DFT results

Compound; Symmetry; Functional; Result
Yb3B5O12; Pmna; r2SCAN shifted to the HSE06 gap; "a-axis refractive index at 589 nm 1.82; refractive index along the b axis at 589 nm 1.80; refractive index n_c at 589 nm 1.76"
C16H20Br6N6O2Re; P-1; r2SCAN+rVV10; nearest-neighbour bond length d(Re–Br) 2.51 Å
Nb2FeIn; P4/mmm; r2SCAN meta-GGA; "colour parameter L* 79; color coordinate a* 2; CIELAB b* (+ yellow, − blue) 1; colour coordinate C* (CIELAB) 2"
SmDyNCl3; C2/m; r2SCAN+rVV10; "principal component of the electric field gradient at the nitrogen site 1.77 ×10²¹ V/m²; EFG asymmetry (N) 0.22; N quadrupolar coupling magnitude 0.873 MHz; highest N NQR frequency 0.702 MHz"
Fe14ZnAl; P4/mmm; r2SCAN meta-GGA; "partial DOS of Fe 3d states at E_F per eV and Fe atom 0.56; partial DOS of Zn 3d states at E_F per eV and Zn atom 0.019; partial DOS of Al 3p states at E_F per eV and Al atom 0.23"
HfPd6Ga; P4/mmm; r2SCAN meta-GGA; "C11 241 GPa; C12 161 GPa; C13 151 GPa; C33 236 GPa; C44 95.8 GPa; C66 91.9 GPa"
Rb5PtAs2; P63/mmc; r2SCAN+rVV10; "mean Bader charge on rubidium atoms 0.70 e; mean Bader charge on platinum atoms -0.94 e; mean Bader charge on arsenic atoms -1.28 e"
Ba2CaUS6; P21/c; r2SCAN+rVV10; S 3p-band center vs. VBM (occupied states) -1.44 eV